Calculations on RuRhNi2 (I-4m2) with DFT-PBEsol yield a ΔHf of 0.04 eV per atom.